Calculated properties

compound  method  mass per unit volume [g/cm³]  total atom concentration [atoms/nm³]  average CN
amorphous S58.8Ge30Te11.2  a learned potential  2.932  32.137  2.616